DFT results

crystal & symmetry & system & theory & remark & result \\
\hline
SiC & P6$_{3}$mc & S_C at a triple Shockley stacking fault (3SSF) of type (5,3) on (0001), 4H host, Zhdanov sequence running toward the Si-terminated surface, 0 charge state, energy zero at its bulk hexagonal site & PBEsol on rescaled r2SCAN geometries (VASP) & not checked against measurements; the charge may not stay on the guest; a lower structure may be missing & site energy (0.9 Å from the fault's middle towards the cation face, in cubic stacking) -0.719 eV; site energy (1.6 Å from the fault's middle towards the anion face, in cubic stacking) -1.024 eV; site energy (4.1 Å from the fault's middle towards the anion face, in cubic stacking) -1.117 eV \\
InP & F-43m & interstitial copper at an intrinsic stacking fault on the (111) plane, charge state +1, relative to its most stable bulk site on the lower-energy side of the polar fault & HSE06 on r2SCAN geometries (VASP) & not checked against measurements; uncertain by about 0.005 eV from the potential step across the fault & site energy (0.4 Å from the fault's middle towards the anion face, beside 3 P) 0.023 eV \\
Ru & Fm-3m & Rh on Ru's site at the intrinsic stacking fault on (111), relative to its site in the bulk & RPBE on rescaled r2SCAN geometries (VASP) & not checked against measurements & site energy (1.1 Å from the fault's middle, in hexagonal stacking) 0.198 eV; site energy (3.2 Å from the fault's middle, in cubic stacking) 0.040 eV; site energy (5.4 Å from the fault's middle, in cubic stacking) -0.019 eV \\
Ge & Fd-3m & H in an interstitial site at the coherent twin boundary with (111) twin plane, charge state +1, relative to its most stable bulk site & HSE06 on r2SCAN geometries (VASP) & not checked against measurements & site energy (0.0 Å from the fault's middle, beside 2 Ge) -0.084 eV \\
GaAs & F-43m & Be_Ga at the ESF on the (111) plane, charge state -1, relative to its bulk site on the lower-energy side of the polar fault & r2SCAN (VASP) & not checked against measurements; uncertain by about 0.005 eV from the potential step across the fault & site energy (1.2 Å from the fault's middle towards the anion face, in cubic stacking) 0.017 eV; site energy (2.0 Å from the fault's middle towards the cation face, in hexagonal stacking) 0.034 eV; site energy (4.5 Å from the fault's middle towards the anion face, in hexagonal stacking) 0.031 eV; site energy (5.3 Å from the fault's middle towards the cation face, in cubic stacking) 0.019 eV; site energy (8.6 Å from the fault's middle towards the cation face, in cubic stacking) 0.003 eV \\
Ag & Fm-3m & Pt_Ag at the (111) intrinsic stacking fault, vs. its position in the bulk host & PBEsol on rescaled r2SCAN geometries (VASP) & not checked against measurements & site energy (1.2 Å from the fault's middle, in hexagonal stacking) 0.033 eV; site energy (3.6 Å from the fault's middle, in cubic stacking) 0.010 eV; site energy (5.9 Å from the fault's middle, in cubic stacking) -0.001 eV \\
GaP & F-43m & Te on P's site at the intrinsic stacking fault on (111), charge +1, relative to its site in the bulk on the polar fault's lower-energy side & PBEsol on rescaled r2SCAN geometries (VASP) & not checked against measurements; uncertain by about 0.005 eV from the potential step across the fault & site energy (0.4 Å from the fault's middle towards the anion face, in hexagonal stacking) -0.043 eV; site energy (2.8 Å from the fault's middle towards the cation face, in hexagonal stacking) -0.033 eV \\
Si & P6$_{3}$/mmc & Se substituting for Si at the I3-type (T2) stacking fault on the (0001) plane, net charge 0, measured from its energy on the bulk site & HSE06 on r2SCAN geometries (VASP) & not checked against measurements & site energy (1.2 Å from the fault's middle, in hexagonal stacking) 0.123 eV; site energy (2.0 Å from the fault's middle, in cubic stacking) -0.007 eV \\
Al & Fm-3m & Ta on Al's site at the coherent twin boundary on (111), relative to its site in the bulk & RPBE on rescaled r2SCAN geometries (VASP) & not checked against measurements; the reference site may not be converged & site energy (0.0 Å from the fault's middle, in hexagonal stacking) -0.056 eV; site energy (2.3 Å from the fault's middle, in cubic stacking) 0.150 eV \\
AlSb & F-43m & Sc on Al's site at the intrinsic stacking fault on (111), charge 0, relative to its site in the bulk & r2SCAN (VASP) & not checked against measurements & site energy (0.5 Å from the fault's middle towards the cation face, in hexagonal stacking) -0.075 eV; site energy (3.1 Å from the fault's middle towards the anion face, in hexagonal stacking) -0.040 eV; site energy (4.0 Å from the fault's middle towards the cation face, in cubic stacking) -0.042 eV; site energy (11.2 Å from the fault's middle towards the cation face, in cubic stacking) 0.000 eV \\
BP & F-43m & germanium on a phosphorus site at a coherent twin boundary (CTB) on (111), rotation twin, charge state -1, relative to the same bulk site on the lower-energy side of the polar boundary & HSE06 on r2SCAN geometries (VASP) & not checked against measurements; uncertain by about 0.005 eV from the potential step across the fault & site energy (1.0 Å from the fault's middle towards the cation face, in hexagonal stacking) -0.085 eV; site energy (1.6 Å from the fault's middle towards the anion face, in cubic stacking) 0.016 eV \\
Mo & Im-3m & W impurity on the (110) surface, surface: vicinal (5 4 -1) (no reconstruction), step-edge direction: [1-11], terrace width: 11.5 Å, coverage: 1 W per 8.1 Å of step, reference: W substituted for top-layer Mo at mid-terrace & DFT-PBEsol & not checked against measurements & site energy (in place of a step-edge Mo atom) 0.13 eV; site energy (in place of a top-layer Mo atom at the step's foot) -0.12 eV; site energy (attached to the step as an adatom, with the extra Mo atom at the bulk's energy) 0.95 eV; site energy (as an adatom on the terrace, with the extra Mo atom at the bulk's energy) 1.76 eV \\
AlP & F-43m & P vacancy at the intrinsic stacking fault on (111), charge state +1, relative to its bulk site on the lower-energy side of the polar fault & HSE06 on r2SCAN geometries (VASP) & not checked against measurements; uncertain by about 0.005 eV from the potential step across the fault & site energy (0.4 Å from the fault's middle towards the anion face, in hexagonal stacking) 0.019 eV; site energy (2.8 Å from the fault's middle towards the cation face, in hexagonal stacking) 0.016 eV; site energy (5.9 Å from the fault's middle towards the cation face, in cubic stacking) 0.012 eV \\
InAs & F-43m & Sn on As's site at the intrinsic stacking fault on (111), charge -1, relative to its site in the bulk on the polar fault's lower-energy side & r2SCAN (VASP) & not checked against measurements; uncertain by about 0.005 eV from the potential step across the fault & site energy (0.4 Å from the fault's middle towards the anion face, in hexagonal stacking) 0.018 eV; site energy (3.1 Å from the fault's middle towards the cation face, in hexagonal stacking) 0.027 eV; site energy (4.0 Å from the fault's middle towards the anion face, in cubic stacking) 0.007 eV; site energy (11.1 Å from the fault's middle towards the anion face, in cubic stacking) 0.000 eV \\
Al3Sc & Pm-3m & Mo on Sc's site at the coherent twin boundary on (111), a mirror twin, relative to its site in the bulk & r2SCAN (VASP) & not checked against measurements; the reference site may not be converged & site energy (0.0 Å from the fault's middle, beside 12 Al) 0.023 eV; site energy (2.3 Å from the fault's middle, beside 12 Al) -0.107 eV; site energy (4.7 Å from the fault's middle, beside 12 Al) 0.073 eV \\